Relaxed structures from a DFT study of interstitial Ag in Al8SbAs7 (F-43m)

They can include metastable forms and reference structures, such as a clean host or a free molecule. Learned potentials proposed many of the starting structures, and made any amorphous part.

A periodic cell (AgAl32As28Sb4, charge +1), relaxed in r2SCAN:
65
Lattice="0 11.485 0 -11.485 0 0 0 0 11.485" pbc="T T T"
Al -4.287 1.407 1.407
Al -7.285 4.177 1.411
Al -1.405 4.281 1.403
Al -10.055 7.175 1.408
Al -4.153 7.305 1.393
Al -7.178 10.055 1.404
Al -9.994 1.469 1.49
Al -1.462 10.002 1.488
Ag -5.71 5.753 2.845
As -5.731 2.825 2.866
As -11.479 2.854 2.862
As -8.637 5.73 2.864
As -2.821 5.734 2.853
As -11.467 8.609 2.857
As -5.726 8.637 2.852
As -8.609 11.466 2.859
As -2.854 11.482 2.859
Al -1.405 1.402 4.298
Al -7.246 1.465 4.255
Al -9.996 4.217 4.258
Al -1.47 7.245 4.251
Al -4.218 9.992 4.251
Al -10.06 10.056 4.296
Al -4.225 4.218 4.379
Al -7.244 7.237 4.378
As -8.61 2.85 5.744
Sb -11.477 5.733 5.731
As -2.856 8.607 5.741
As -11.473 11.472 5.737
Sb -5.731 11.471 5.73
As -2.818 2.815 5.768
As -5.735 5.727 5.764
As -8.646 8.645 5.769
Al -10.047 1.414 7.171
Al -4.249 1.466 7.239
Al -1.468 4.244 7.239
Al -7.182 4.279 7.177
Al -9.995 7.213 7.237
Al -4.286 7.175 7.172
Al -7.22 9.997 7.239
Al -1.417 10.042 7.166
As -11.469 2.858 8.602
As -5.737 2.856 8.605
As -8.606 5.724 8.605
As -2.856 5.737 8.602
As -11.474 8.605 8.598
As -5.723 8.608 8.599
As -8.604 11.48 8.605
As -2.856 11.47 8.598
Al -7.161 1.407 10.033
Al -1.479 1.478 9.975
Al -4.211 4.212 9.966
Al -10.057 4.301 10.032
Al -1.402 7.158 10.024
Al -7.248 7.251 9.962
Al -9.982 9.981 9.976
Al -4.305 10.06 10.024
As -8.64 2.823 11.434
Sb -5.721 5.741 11.411
As -2.804 8.658 11.415
As -2.852 2.851 11.477
As -11.473 5.732 11.469
As -8.608 8.608 11.478
Sb -11.469 11.477 11.465
As -5.731 11.474 11.469

A periodic cell (AgAl32As28Sb4, charge +3), relaxed in r2SCAN:
65
Lattice="0 11.485 0 -11.485 0 0 0 0 11.485" pbc="T T T"
As -8.605 8.617 0
Al -4.239 1.36 1.361
Al -7.242 4.238 1.431
Al -1.422 4.321 1.42
Al -10.114 7.235 1.367
Al -7.163 10.062 1.419
Al -9.974 1.511 1.493
Al -4.217 7.269 1.491
Al -1.495 9.984 1.497
As -5.673 2.811 2.795
As -8.663 5.803 2.807
As -0.031 2.853 2.854
As -2.86 5.741 2.856
As -11.481 8.621 2.87
As -5.744 8.625 2.857
As -8.633 11.452 2.852
As -2.858 11.482 2.87
Al -7.239 1.45 4.229
Al -10.031 4.244 4.233
Al -1.487 7.26 4.24
Al -4.224 9.996 4.24
Al -1.429 1.42 4.316
Ag -7.17 4.283 4.335
Al -4.249 4.318 4.312
Al -7.164 7.235 4.317
Al -10.064 10.054 4.316
As -2.861 2.861 5.734
Sb -0.013 5.743 5.745
As -8.623 8.624 5.735
As -2.86 8.623 5.745
Sb -5.741 11.472 5.745
As -0.01 11.473 5.736
As -8.694 2.792 5.816
As -5.67 5.816 5.799
Al -4.22 1.514 7.248
Al -1.494 4.245 7.241
Al -7.166 4.321 7.226
Al -4.24 7.24 7.241
Al -9.972 7.265 7.248
Al -7.236 9.988 7.241
Al -1.424 10.06 7.173
Al -10.131 1.347 7.253
As -5.748 2.86 8.621
As -0.002 2.874 8.619
As -8.626 5.737 8.622
As -2.857 5.745 8.619
As -5.735 8.624 8.617
As -0.018 8.611 8.616
As -8.606 11.478 8.621
As -2.873 11.466 8.614
Al -1.494 1.511 9.983
Al -4.226 4.252 9.983
Al -7.23 7.258 9.982
Al -9.971 9.988 9.987
Al -7.17 1.421 10.055
Al -10.063 4.312 10.055
Al -1.426 7.168 10.059
Al -4.314 10.056 10.058
As -8.628 2.855 11.452
As -2.863 2.877 11.483
Sb -5.739 5.745 11.474
As -0.003 5.738 11.475
As -2.865 8.618 11.462
As -5.744 11.478 11.473
Sb -0.013 11.472 11.476

A periodic cell (AgAl32As28Sb4, charge -1), relaxed in r2SCAN:
65
Lattice="0 11.485 0 -11.485 0 0 0 0 11.485" pbc="T T T"
Al -4.35 1.371 1.372
Al -1.385 4.337 1.383
Al -10.026 7.176 1.426
Al -7.185 10.017 1.421
Al -9.941 1.475 1.481
Al -7.278 4.234 1.48
Al -4.244 7.263 1.479
Al -1.483 9.93 1.48
As -5.798 2.861 2.85
Ag -2.86 2.838 2.853
As -11.399 2.858 2.862
As -8.606 5.761 2.86
As -2.86 5.805 2.859
As -11.442 8.597 2.858
As -5.758 8.605 2.853
As -8.597 11.444 2.852
As -2.858 11.406 2.855
Al -7.264 1.48 4.235
Al -9.939 4.237 4.244
Al -1.481 7.264 4.241
Al -4.24 9.939 4.238
Al -1.378 1.374 4.348
Al -4.337 4.331 4.335
Al -7.181 7.179 4.295
Al -10.02 10.018 4.293
Sb -11.482 5.723 5.73
As -8.602 8.599 5.729
Sb -5.728 11.478 5.725
As -8.596 2.862 5.756
As -2.853 2.862 5.796
As -5.755 5.758 5.752
As -2.855 8.605 5.756
As -11.438 11.441 5.758
Al -10.021 1.42 7.18
Al -7.181 4.294 7.178
Al -9.98 7.219 7.222
Al -4.297 7.179 7.177
Al -7.225 9.975 7.222
Al -1.423 10.018 7.182
Al -4.239 1.479 7.259
Al -1.482 4.235 7.273
As -11.443 2.855 8.603
As -5.758 2.862 8.594
As -8.602 5.729 8.6
As -2.862 5.76 8.603
As -11.468 8.599 8.6
As -5.731 8.6 8.599
As -2.855 11.445 8.595
As -8.601 11.468 8.598
Al -1.482 1.474 9.94
Al -4.247 4.238 9.939
Al -7.183 1.42 10.017
Al -10.027 4.287 10.024
Al -7.225 7.22 9.977
Al -1.428 7.175 10.023
Al -9.983 9.979 9.98
Al -4.295 10.019 10.019
As -8.605 2.854 11.439
As -2.864 2.858 11.396
As -11.447 5.755 11.445
As -2.86 8.596 11.44
As -5.763 11.44 11.435
Sb -5.734 5.723 11.479
As -8.603 8.599 11.465
Sb -11.481 11.474 11.48

A periodic cell (AgAl32As28Sb4, atomic moments summing to 0.3 μB), relaxed in r2SCAN:
65
Lattice="0 11.485 0 -11.485 0 0 0 0 11.485" pbc="T T T"
Al -4.364 1.355 1.358
Al -1.361 4.358 1.358
Al -10.026 7.176 1.424
Al -7.181 10.02 1.424
Al -9.953 1.469 1.472
Al -7.256 4.242 1.472
Al -4.249 7.25 1.472
Al -1.475 9.946 1.472
Ag -2.856 2.848 2.851
As -11.42 2.859 2.857
As -5.78 2.857 2.855
As -8.604 5.749 2.857
As -2.858 5.782 2.855
As -11.453 8.598 2.857
As -5.749 8.602 2.856
As -2.86 11.422 2.857
As -8.6 11.452 2.856
Al -7.251 1.469 4.245
Al -9.955 4.246 4.248
Al -1.474 7.249 4.246
Al -4.25 9.953 4.248
Al -7.179 7.174 4.293
Al -10.025 10.02 4.294
Al -1.361 1.356 4.361
Al -4.357 4.351 4.355
As -8.601 2.859 5.746
Sb -11.476 5.731 5.734
As -8.602 8.598 5.726
As -2.858 8.602 5.746
Sb -5.736 11.471 5.734
As -2.858 2.857 5.777
As -5.765 5.763 5.762
As -11.436 11.434 5.765
Al -10.026 1.419 7.178
Al -4.248 1.469 7.248
Al -7.178 4.289 7.176
Al -9.979 7.222 7.225
Al -4.296 7.174 7.176
Al -7.229 9.972 7.226
Al -1.427 10.021 7.178
Al -1.475 4.243 7.252
As -11.453 2.857 8.6
As -5.748 2.859 8.598
As -8.6 5.727 8.598
As -2.86 5.748 8.602
As -11.471 8.602 8.599
As -5.729 8.598 8.599
As -8.603 11.47 8.6
As -2.858 11.453 8.598
Al -7.181 1.419 10.022
Al -1.474 1.469 9.951
Al -4.252 4.246 9.953
Al -10.026 4.289 10.023
Al -7.227 7.221 9.976
Al -1.426 7.176 10.023
Al -9.983 9.979 9.98
Al -4.296 10.021 10.023
As -8.603 2.856 11.45
As -2.859 2.859 11.417
As -11.435 5.766 11.433
As -2.86 8.598 11.449
As -5.768 11.433 11.433
Sb -5.736 5.732 11.475
As -8.601 8.601 11.468
Sb -11.478 11.473 11.476

A periodic cell (AgAl32As28Sb4, charge +2, atomic moments summing to 0.5 μB), relaxed in r2SCAN:
65
Lattice="0 11.485 0 -11.485 0 0 0 0 11.485" pbc="T T T"
Al -4.235 1.363 1.362
Al -7.237 4.242 1.436
Al -1.423 4.318 1.429
Al -10.113 7.241 1.366
Al -7.166 10.06 1.429
Al -9.982 1.503 1.49
Al -4.223 7.261 1.493
Al -1.496 9.982 1.494
As -5.676 2.814 2.795
As -8.662 5.801 2.802
As -0.021 2.855 2.856
As -2.861 5.743 2.856
As -11.483 8.623 2.873
As -5.742 8.622 2.856
As -8.63 11.462 2.855
As -2.855 11.48 2.873
Al -7.243 1.455 4.239
Al -10.027 4.24 4.241
Al -1.488 7.248 4.243
Al -4.235 9.995 4.242
Al -1.431 1.427 4.312
Ag -7.171 4.291 4.342
Al -4.259 4.319 4.308
Al -7.165 7.224 4.31
Al -10.057 10.053 4.312
As -2.868 2.861 5.731
Sb -0.005 5.748 5.747
As -8.622 8.617 5.732
As -2.857 8.627 5.736
Sb -5.736 11.479 5.746
As -0.012 11.472 5.733
As -8.697 2.789 5.817
As -5.664 5.822 5.8
Al -4.226 1.506 7.248
Al -1.497 4.243 7.231
Al -7.169 4.317 7.216
Al -4.231 7.249 7.247
Al -9.978 7.258 7.249
Al -7.238 9.985 7.232
Al -1.428 10.056 7.178
Al -10.135 1.344 7.262
As -5.747 2.861 8.613
As -0.006 2.882 8.621
As -8.623 5.738 8.615
As -2.853 5.741 8.62
As -5.74 8.628 8.619
As -0.014 8.613 8.614
As -8.599 11.475 8.623
As -2.872 11.47 8.614
Al -1.497 1.504 9.988
Al -4.236 4.249 9.982
Al -7.231 7.245 9.982
Al -9.977 9.983 9.989
Al -7.17 1.429 10.054
Al -10.055 4.312 10.053
Al -1.427 7.171 10.057
Al -4.312 10.056 10.056
As -8.625 2.858 11.458
As -2.86 2.885 11.48
As -0.003 5.737 11.474
Sb -5.729 5.752 11.472
As -8.597 8.619 11.481
As -2.866 8.617 11.463
As -5.746 11.479 11.474
Sb -0.008 11.473 11.474

A periodic cell (AgAl32As28Sb4, charge +1), relaxed in r2SCAN:
65
Lattice="0 11.485 0 -11.485 0 0 0 0 11.485" pbc="T T T"
Sb -11.482 0.013 0.002
As -2.877 2.89 0.012
Sb -5.753 5.768 0.007
Al -4.318 1.455 1.437
Al -7.192 4.199 1.448
Al -1.436 4.326 1.429
Al -10.045 7.21 1.364
Al -7.162 10.086 1.423
Al -1.586 10.078 1.435
Al -10.002 1.514 1.498
Al -4.247 7.249 1.496
As -8.551 5.742 2.818
As -0.039 8.716 2.786
As -8.591 0.039 2.854
As -2.89 0.045 2.888
As -5.729 2.884 2.885
As -0.01 2.894 2.87
As -2.868 5.752 2.867
As -5.726 8.652 2.855
Al -7.235 1.519 4.26
Al -1.426 1.453 4.317
Al -10.007 4.252 4.269
Al -4.306 4.332 4.316
Ag -10.116 7.206 4.345
Al -7.102 7.207 4.31
Al -1.512 7.244 4.259
Al -4.245 10.01 4.258
Al -10.04 10.141 4.3
Sb -5.749 0.011 5.744
As -2.9 2.86 5.742
As -0.003 0.026 5.754
As -8.609 2.895 5.756
As -5.729 5.755 5.753
As -2.866 8.639 5.754
As -8.541 8.705 5.778
Sb -0.134 5.629 5.878
Al -10.058 1.457 7.175
Al -7.169 4.326 7.18
Al -4.308 7.195 7.173
Al -1.438 10.079 7.182
Al -4.273 1.493 7.252
Al -10.004 7.234 7.26
Al -7.186 10.069 7.324
Al -1.624 4.148 7.367
As -8.629 0.042 8.632
As -2.877 0.011 8.621
As -11.483 2.866 8.645
As -5.755 2.888 8.621
As -8.608 5.746 8.616
As -2.904 5.771 8.649
As -5.724 8.624 8.63
As -0.009 8.636 8.608
Al -1.508 1.495 10.014
Al -4.274 4.259 10.016
Al -7.239 7.251 9.987
Al -9.999 10.008 9.988
Al -7.179 1.452 10.062
Al -10.058 4.333 10.058
Al -1.428 7.195 10.053
Al -4.315 10.072 10.06
As -5.737 0.029 11.482
As -8.629 2.879 11.475
As -0.008 5.758 11.48
As -2.887 8.621 11.469
As -8.594 8.655 11.47

A periodic cell (AgAl32As28Sb4, charge +1), relaxed in r2SCAN with forces of up to 0.12 eV/Å left:
65
Lattice="0 11.485 0 -11.485 0 0 0 0 11.485" pbc="T T T"
As -5.755 0.017 0.014
Sb -0.008 0.014 0.015
As -8.61 2.867 0.021
As -2.878 2.878 0.021
Sb -5.737 5.741 0.013
As -0.021 5.758 0.02
As -8.633 8.632 0.025
As -2.869 8.616 0.012
Al -4.319 1.437 1.44
Al -1.44 4.314 1.443
Al -10.061 7.18 1.443
Al -7.18 10.062 1.437
Al -10.004 1.506 1.513
Al -7.247 4.265 1.508
Al -4.258 7.249 1.503
Al -1.507 10.004 1.504
As -8.605 0.017 2.87
As -2.876 0.021 2.877
As -5.754 2.868 2.865
As -0.018 2.88 2.883
As -8.632 5.752 2.879
As -2.863 5.761 2.867
As -5.746 8.636 2.871
As -0.014 8.615 2.866
Al -4.241 4.244 4.239
Al -4.245 10.003 4.247
Al -10.129 10.13 4.241
Al -1.44 1.439 4.32
Al -7.244 1.507 4.264
Al -10 4.247 4.253
Al -7.179 7.188 4.266
Al -1.5 7.25 4.263
Sb -5.733 0.015 5.739
As -5.669 5.69 5.672
Sb -0.008 5.742 5.741
As -2.87 8.636 5.748
As -8.683 8.697 5.686
As -0.015 0.017 5.756
As -8.629 2.876 5.754
As -2.866 2.87 5.753
Al -10.062 1.439 7.184
Al -4.26 1.509 7.247
Al -7.178 4.276 7.182
Al -1.506 4.264 7.247
Ag -7.193 7.164 7.173
Al -4.266 7.184 7.181
Al -7.25 10.058 7.247
Al -1.436 10.061 7.182
Al -10.046 7.247 7.257
As -8.636 0.024 8.637
As -2.868 0.015 8.608
As -5.75 2.877 8.633
As -0.021 2.865 8.612
As -2.877 5.75 8.634
As -0.022 8.634 8.636
As -8.697 5.673 8.704
As -5.692 8.687 8.68
Al -1.509 1.502 10.008
Al -4.248 4.246 10.004
Al -10.004 10.003 10.008
Al -7.183 1.439 10.062
Al -10.144 4.229 10.143
Al -7.251 7.243 10.052
Al -1.443 7.182 10.062
Al -4.247 10.127 10.123

A periodic cell (AgAl32As28Sb4, atomic moments summing to 0.3 μB), relaxed in r2SCAN with forces of up to 0.14 eV/Å left:
65
Lattice="0 11.485 0 -11.485 0 0 0 0 11.485" pbc="T T T"
As -5.71 0.003 0.007
Sb -11.44 0.076 0.005
As -8.563 2.855 0.005
As -2.851 2.862 0.006
As -11.452 5.676 0.001
Sb -5.709 5.732 0.004
As -2.886 8.602 0.007
Al -4.301 1.445 1.435
Al -1.403 4.27 1.442
Al -7.118 10.049 1.448
Al -9.927 1.504 1.535
Al -7.192 4.232 1.497
Al -9.994 7.131 1.476
Al -4.229 7.209 1.521
Al -1.513 10.041 1.56
As -2.87 0.046 2.905
As -11.45 2.863 2.891
As -5.709 2.866 2.88
As -8.557 5.726 2.89
As -2.833 5.714 2.883
As -11.451 8.608 2.923
As -5.707 8.605 2.887
As -8.576 11.458 2.891
Al -1.396 1.441 4.334
Al -7.203 1.486 4.257
Al -9.958 4.241 4.261
Al -4.284 4.293 4.324
Al -7.13 7.167 4.328
Al -1.475 7.219 4.273
Al -10.022 10.04 4.349
Al -4.222 9.983 4.262
Sb -5.703 0 5.743
As -8.576 2.871 5.744
As -2.841 2.859 5.745
Sb -11.45 5.735 5.746
As -5.715 5.728 5.746
As -8.567 8.6 5.747
As -11.452 0.004 5.75
As -2.848 8.607 5.752
Al -10.03 1.449 7.156
Al -4.213 1.481 7.246
Al -1.454 4.224 7.22
Al -7.14 4.294 7.181
Al -9.937 7.207 7.231
Al -4.299 7.168 7.16
Al -7.18 9.974 7.22
Al -1.406 10.049 7.16
As -8.524 0.055 8.56
As -11.451 2.856 8.605
As -5.706 2.866 8.615
As -8.582 5.71 8.629
As -2.869 5.705 8.573
As -11.443 8.609 8.567
As -5.706 8.6 8.608
As -2.843 11.457 8.621
Al -9.874 10.072 9.92
Al -1.487 1.503 9.977
Al -4.227 4.234 10
Al -1.461 7.09 10.01
Al -7.191 7.214 9.986
Al -7.118 1.445 10.067
Al -10.021 4.258 10.063
Al -4.307 10.041 10.06
Ag -11.477 8.686 11.412
As -8.532 8.619 11.483

A periodic cell (AgAl32As28Sb4, charge -1), relaxed in r2SCAN with forces of up to 0.10 eV/Å left:
65
Lattice="0 11.485 0 -11.485 0 0 0 0 11.485" pbc="T T T"
Sb -0.033 0.014 0.017
As -0.074 5.714 0.048
As -8.669 8.61 0.026
Al -4.36 1.391 1.396
Al -7.219 10.041 1.445
Al -9.97 1.485 1.498
Al -1.489 4.217 1.476
Al -7.261 4.258 1.487
Al -10.102 7.156 1.45
Al -4.298 7.272 1.487
Al -1.517 9.957 1.495
As -5.806 2.834 2.816
As -2.837 5.858 2.811
As -11.428 2.861 2.886
As -8.624 5.766 2.876
As -11.482 8.631 2.887
As -5.797 8.617 2.885
As -2.902 11.444 2.854
As -8.628 11.471 2.888
Al -3.383 3.278 3.284
Al -1.46 1.444 4.255
Al -7.247 1.495 4.253
Al -9.968 4.251 4.263
Al -7.263 7.241 4.348
Al -1.502 7.275 4.269
Al -4.267 9.967 4.253
Al -10.1 10.091 4.329
Ag -4.057 4.98 4.948
As -0.049 0.023 5.74
Sb -0.015 5.74 5.743
Sb -5.757 11.48 5.746
As -2.822 2.812 5.837
As -8.618 2.875 5.773
As -2.907 8.613 5.784
As -8.699 8.669 5.761
As -6.03 5.983 5.993
Al -10.09 1.441 7.172
Al -7.262 4.334 7.25
Al -7.28 10.015 7.249
Al -1.464 10.058 7.182
Al -4.289 1.487 7.262
Al -1.495 4.262 7.278
Al -10.039 7.249 7.257
Al -4.406 7.249 7.253
As -8.664 0.02 8.622
As -5.796 2.878 8.615
As 0 2.883 8.639
As -2.907 5.776 8.611
As -0.053 8.618 8.637
As -2.906 11.466 8.619
As -8.704 5.753 8.675
As -5.795 8.684 8.683
Al -1.522 1.485 9.964
Al -4.275 4.249 9.963
Al -7.283 7.246 10.012
Al -10.034 9.997 10.007
Al -7.218 1.437 10.053
Al -10.113 4.327 10.103
Al -1.473 7.163 10.078
Al -4.347 10.078 10.078
As -2.919 2.844 11.433
As -8.641 2.887 11.474
Sb -5.759 5.747 11.477
As -2.909 8.624 11.468
As -5.803 11.472 11.477

A periodic cell (AgAl32As28Sb4, charge -1), relaxed in r2SCAN with forces of up to 0.18 eV/Å left:
65
Lattice="0 11.485 0 -11.485 0 0 0 0 11.485" pbc="T T T"
As -8.608 2.837 0.004
Sb -5.731 5.711 0.03
As -8.604 8.58 0.047
As -2.856 8.578 -0.001
As -5.731 11.455 0.032
Sb -0.003 11.476 0.004
As -11.482 5.7 0.054
Al -4.326 1.439 1.437
Al -9.979 1.462 1.511
Al -7.277 4.237 1.512
Al -1.467 4.286 1.456
Al -10.056 7.153 1.476
Al -4.254 7.247 1.517
Al -7.174 10.028 1.468
Al -1.483 9.957 1.496
As -2.918 11.399 2.833
As -11.416 2.873 2.874
As -5.79 2.869 2.89
As -8.613 5.74 2.909
As -2.879 5.782 2.911
As -11.458 8.615 2.901
As -5.762 8.587 2.903
As -8.619 11.439 2.901
Al -2.536 2.532 3.246
Al -7.267 1.478 4.269
Al -9.98 4.233 4.284
Al -4.34 4.321 4.345
Al -7.151 7.129 4.345
Al -1.493 7.263 4.277
Al -4.258 9.963 4.274
Al -9.982 9.97 4.386
Ag -1.096 0.995 4.466
As -8.616 2.851 5.794
As -2.887 2.885 5.795
Sb -11.482 5.741 5.756
As -5.741 5.73 5.794
As -8.547 8.534 5.785
As -2.863 8.615 5.793
Sb -5.747 11.472 5.755
As -11.221 11.209 6.036
Al -4.247 1.473 7.248
Al -7.176 4.281 7.211
Al -4.296 7.163 7.208
Al -9.982 1.378 7.266
Al -1.482 4.24 7.255
Al -9.976 7.199 7.277
Al -7.212 9.964 7.272
Al -1.391 9.966 7.267
As -5.753 2.839 8.631
As -11.457 2.855 8.621
As -2.853 5.738 8.637
As -2.864 11.441 8.616
As -8.606 5.703 8.658
As -11.469 8.53 8.703
As -5.719 8.589 8.652
As -8.552 11.452 8.697
Al -1.492 1.472 9.965
Al -4.253 4.231 9.972
Al -7.225 7.208 10.027
Al -9.977 9.957 10.035
Al -7.143 1.4 10.1
Al -10.056 4.278 10.089
Al -1.415 7.114 10.108
Al -4.296 10.033 10.079
As -2.878 2.844 11.438

A periodic cell (AgAl32As28Sb4, charge +1), relaxed in r2SCAN:
65
Lattice="0 11.485 0 -11.485 0 0 0 0 11.485" pbc="T T T"
Al -10.038 7.194 1.33
Al -4.311 1.432 1.399
Al -7.176 4.156 1.39
Al -1.436 4.312 1.393
Al -1.58 10.046 1.398
Al -7.164 10.074 1.384
Al -9.999 1.502 1.462
Al -4.248 7.234 1.464
As -8.522 5.709 2.749
As -8.596 0.023 2.82
As -2.88 0.022 2.847
As -5.722 2.86 2.848
As -0.009 2.882 2.832
As -2.867 5.74 2.833
As -5.728 8.642 2.817
As -0.034 8.696 2.77
Al -7.238 1.504 4.221
Al -10.001 4.239 4.226
Al -1.514 7.231 4.233
Al -4.245 9.998 4.22
Al -1.428 1.441 4.278
Al -4.31 4.322 4.276
Ag -10.087 7.102 4.258
Al -7.103 7.187 4.26
Al -10.049 10.129 4.263
As -0.008 0.016 5.714
As -2.908 2.843 5.7
As -8.609 2.882 5.719
As -5.734 5.742 5.715
As -2.87 8.628 5.721
As -8.563 8.676 5.727
Sb -5.756 11.477 5.702
Sb -0.138 5.617 5.846
Al -10.058 1.44 7.136
Al -7.17 4.313 7.144
Al -4.308 7.177 7.137
Al -1.439 10.068 7.145
Al -4.278 1.472 7.21
Al -10.015 7.225 7.221
Al -1.623 4.122 7.323
Al -7.195 10.037 7.268
As -8.628 0.018 8.584
As -11.483 2.847 8.609
As -5.754 2.871 8.581
As -8.613 5.737 8.574
As -2.899 5.749 8.606
As -5.73 8.605 8.588
As -0.015 8.627 8.577
As -2.879 11.482 8.583
Al -7.178 1.427 10.014
Al -1.506 1.476 9.979
Al -4.27 4.241 9.977
Al -10.059 4.321 10.017
Al -7.24 7.232 9.951
Al -1.429 7.176 10.016
Al -10.001 9.998 9.953
Al -4.319 10.055 10.017
As -5.735 0.012 11.443
As -8.63 2.855 11.424
As -0.007 5.744 11.446
As -8.594 8.641 11.432
As -2.891 8.603 11.428
Sb -11.484 -0.001 11.461
As -2.875 2.873 11.46
Sb -5.748 5.752 11.456

A periodic cell (AgAl32As28Sb4, charge +1), relaxed in r2SCAN with forces of up to 0.12 eV/Å left:
65
Lattice="0 11.485 0 -11.485 0 0 0 0 11.485" pbc="T T T"
As -8.603 8.58 0
As -2.897 8.609 0.003
Al -4.325 1.419 1.41
Al -1.445 4.293 1.415
Al -10.062 7.161 1.418
Al -7.181 10.039 1.412
Al -9.999 1.47 1.477
Al -7.244 4.234 1.48
Al -4.262 7.21 1.487
Al -1.495 9.977 1.483
As -5.74 2.863 2.849
As -0.002 2.869 2.84
As -8.629 5.727 2.846
As -5.748 8.61 2.848
As -8.607 11.472 2.845
As -2.897 11.469 2.837
As -2.88 5.716 2.855
As -0.005 8.592 2.853
Al -7.237 1.488 4.217
Al -1.529 1.503 4.211
Al -9.994 4.231 4.232
Al -7.128 7.107 4.233
Al -1.508 7.22 4.222
Al -10.059 10.046 4.245
Al -4.251 9.971 4.234
Al -4.327 4.303 4.292
As -0.079 0.075 5.631
As -8.604 2.865 5.717
As -2.897 2.877 5.728
As -5.746 5.727 5.732
Sb -0.016 5.723 5.711
As -8.557 8.558 5.685
As -2.883 8.587 5.723
Sb -5.742 11.48 5.707
Al -10.059 1.473 7.146
Al -4.252 1.471 7.217
Al -1.497 4.23 7.222
Al -7.18 4.295 7.154
Al -9.993 7.161 7.234
Al -4.321 7.16 7.16
Al -7.188 9.982 7.231
Al -1.489 10.036 7.155
Ag -10.149 10.066 7.171
As -5.745 2.86 8.581
As -0.007 2.856 8.603
As -8.606 5.703 8.613
As -2.894 5.716 8.588
As -5.732 8.586 8.612
As -2.884 11.466 8.605
As -8.558 0.043 8.653
As -0.079 8.505 8.683
Al -1.509 1.482 9.973
Al -4.254 4.218 9.977
Al -10.066 4.29 10.037
Al -7.236 7.211 9.979
Al -9.994 9.952 10.025
Al -4.32 10.036 10.04
Al -7.126 1.49 10.101
Al -1.536 7.077 10.124
As -8.635 2.868 11.478
As -2.876 2.853 11.476
Sb -5.743 5.717 11.467
As -0.001 5.716 11.481
As -5.746 11.466 11.471
Sb -0.015 11.476 11.463

A periodic cell (AgAl32As28Sb4, atomic moments summing to 0.3 μB), relaxed in r2SCAN with forces of up to 0.10 eV/Å left:
65
Lattice="0 11.485 0 -11.485 0 0 0 0 11.485" pbc="T T T"
As -8.591 2.803 0.012
As -2.841 2.837 0.003
Sb -5.63 5.721 0.004
As -0.034 5.73 0.001
Ag -8.496 5.755 0.003
As -2.857 8.607 0.004
Sb -11.467 11.458 0.002
As -5.704 11.469 0.004
Al -4.264 1.394 1.435
Al -1.438 4.287 1.441
Al -7.144 10.059 1.444
Al -9.985 1.45 1.514
Al -10.089 7.196 1.484
Al -4.206 7.241 1.532
Al -1.486 9.983 1.497
Al -7.153 4.159 1.568
As -5.66 2.813 2.918
As -11.478 2.851 2.875
As -8.596 5.717 2.923
As -2.842 5.724 2.891
As -11.478 8.63 2.902
As -5.738 8.597 2.884
As -8.587 11.465 2.887
As -2.848 11.466 2.881
Al -1.418 1.408 4.32
Al -7.21 1.458 4.269
Al -9.987 4.21 4.275
Al -4.263 4.295 4.338
Al -7.155 7.152 4.34
Al -1.47 7.216 4.266
Al -4.226 9.969 4.256
Al -10.024 10.05 4.334
As -8.587 2.841 5.748
As -2.846 2.848 5.748
As -5.704 5.727 5.745
As -8.593 8.604 5.745
As -2.838 8.602 5.746
As -11.463 11.471 5.746
Sb -11.466 5.725 5.753
Sb -5.711 11.462 5.75
Al -10.024 1.398 7.167
Al -4.225 1.471 7.243
Al -1.482 4.231 7.233
Al -7.143 4.284 7.153
Al -4.26 7.147 7.156
Al -9.979 7.229 7.231
Al -7.22 9.985 7.228
Al -1.407 10.037 7.177
As -11.472 2.834 8.59
As -5.738 2.84 8.613
As -8.575 5.729 8.569
As -2.856 5.724 8.607
As -11.482 8.589 8.62
As -5.649 8.648 8.569
As -8.593 11.467 8.609
As -2.836 11.469 8.613
Al -7.12 7.29 9.919
Al -1.466 1.465 9.997
Al -4.205 4.193 9.969
Al -10.075 4.252 10.027
Al -9.981 9.98 9.98
Al -7.155 1.384 10.06
Al -1.452 7.157 10.057
Al -4.259 10.061 10.068
As -8.576 8.645 11.482

A periodic cell (AgAl32As28Sb4, charge -1), relaxed in r2SCAN with forces of up to 0.24 eV/Å left:
65
Lattice="0 11.485 0 -11.485 0 0 0 0 11.485" pbc="T T T"
Sb -5.748 5.717 0
Sb -0.015 11.468 0.004
Al -4.368 1.343 1.378
Al -1.39 4.322 1.386
Al -10.052 7.173 1.427
Al -7.217 10.018 1.424
Al -9.962 1.476 1.486
Al -7.298 4.231 1.481
Al -4.27 7.261 1.484
Al -1.507 9.918 1.485
Ag -3.029 2.988 2.82
As -2.888 11.402 2.838
As -11.421 2.865 2.854
As -5.832 2.861 2.869
As -8.629 5.759 2.862
As -2.891 5.809 2.872
As -11.468 8.588 2.865
As -5.787 8.608 2.852
As -8.627 11.443 2.858
Al -9.96 4.231 4.242
Al -4.261 9.938 4.233
Al -1.466 1.435 4.274
Al -7.29 1.466 4.252
Al -7.23 7.203 4.293
Al -1.503 7.257 4.255
Al -10.075 10.04 4.298
Al -4.401 4.369 4.41
As -0.026 0.001 5.722
Sb -0.019 5.713 5.733
As -8.65 8.617 5.731
Sb -5.745 11.469 5.736
As -8.623 2.86 5.761
As -2.89 2.876 5.802
As -5.823 5.791 5.781
As -2.884 8.604 5.759
Al -10.069 1.419 7.167
Al -7.226 4.294 7.197
Al -10.017 7.225 7.225
Al -4.328 7.189 7.191
Al -7.259 9.976 7.228
Al -1.455 10.041 7.165
Al -4.266 1.485 7.265
Al -1.51 4.236 7.28
As -11.471 2.855 8.609
As -5.788 2.866 8.598
As -8.641 5.738 8.612
As -2.892 5.761 8.606
As -5.767 8.601 8.61
As -0.023 8.613 8.59
As -2.886 11.45 8.6
As -8.641 11.474 8.594
Al -1.5 1.465 9.944
Al -4.265 4.229 9.945
Al -7.219 1.423 10.014
Al -10.063 4.293 10.033
Al -7.252 7.213 9.991
Al -1.464 7.187 10.019
Al -10.014 9.977 9.977
Al -4.329 10.023 10.021
As -2.883 2.844 11.401
As -8.635 2.856 11.439
As 0 5.765 11.445
As -2.894 8.601 11.443
As -5.798 11.442 11.435
As -8.633 8.599 11.468
